amorphous SiO2 with 4.1 F per nm², etch step (*O)3SiF + COF2(g) → (*O)2SiF2 + *OCOF (COF2 breaking the Si-O back bond), at the Si that starts bonded to F at 1.56, O at 1.61, O at 1.62 and O at 1.64 Å, whose 1.64 Å bond breaks, 1.45 nm² cell / transition-state theory on rev-vdW-DF2//r²SCAN+rVV10 (remark: r2SCAN+rVV10 missed its lab check on barriers; one patch of a glass that a learned potential made; one site of one small amorphous model; the surface is metastable, as it has a lower form) / log10(r/s⁻¹) for barrier crossing per vacant site from the gas at 1 Torr and 25 °C -23.0 / log10(r/s⁻¹) for barrier crossing per vacant site from the gas at 1 Torr and 250 °C -12.9 / log10(r/s⁻¹) for barrier crossing per vacant site from the gas at 1 Torr and 600 °C -7.3 / log10 of the elementary-step rate constant in s⁻¹ from the adsorbed state at T = 25 °C -16.1 / log10 of the elementary-step rate constant in s⁻¹ from the adsorbed state at T = 250 °C -4.4 / log10 of the elementary-step rate constant in s⁻¹ from the adsorbed state at T = 600 °C 1.9
fluorinated bixbyite In2O3(111), with 3.4 F per nm², ligand transfer F* + HBr → Br* + HF, which hands Br to a top In atom (originally bonded to 3 O and 3 F), 1.78 nm² cell / transition-state theory on r²SCAN+rVV10 (remark: this method missed its lab check on barriers; a barrierless path may exist) / log10(rate/s⁻¹) per free site, from the gas at 1 Torr and 150 °C 0.4 / log10(rate/s⁻¹) per free site, from the gas at 1 Torr and 250 °C 0.8 / log10(rate/s⁻¹) per free site, from the gas at 1 Torr and 350 °C 1.0
clean GaAs(110), reaction AsH3(g) → AsH2* + H* (dissociative adsorption; AsH2 goes to the Ga atom and H to the As atom) at two top atoms that face each other across a trough (bare Ga and bare As), 1.35 nm² cell / transition-state theory on r²SCAN+rVV10 (remark: this method missed its lab check on barriers) / log10(rate/s⁻¹) per free site from the gas at 1 Torr, 400 °C 3.8 / log10(rate/s⁻¹) per free site from the gas at 1 Torr, 550 °C 3.6 / log10(rate/s⁻¹) per free site from the gas at 1 Torr, 700 °C 3.5 / log10 k_ads→TS (k in s⁻¹) at 400 °C 9.6 / log10 k_ads→TS (k in s⁻¹) at 550 °C 10.1 / log10 k_ads→TS (k in s⁻¹) at 700 °C 10.4
diamond(100)(2×1) with a single H on every dimer atom, etch step (*C)2(*CH)CH + HCl(g) → (*C)(*CH)CHCl + *CH (HCl breaking the C-C back bond), supercell cross-section 1.01 nm² / transition-state theory on HSE06-D3(BJ)//r²SCAN+rVV10 (remark: r2SCAN+rVV10 missed its lab check on barriers) / log10(r/s⁻¹) for barrier crossing per vacant site from the gas at 1 Torr and 25 °C -66.2 / log10(r/s⁻¹) for barrier crossing per vacant site from the gas at 1 Torr and 250 °C -36.7 / log10(r/s⁻¹) for barrier crossing per vacant site from the gas at 1 Torr and 600 °C -21.0 / log10 of the elementary-step rate constant in s⁻¹ from the adsorbed state at T = 25 °C -60.3 / log10 of the elementary-step rate constant in s⁻¹ from the adsorbed state at T = 250 °C -29.9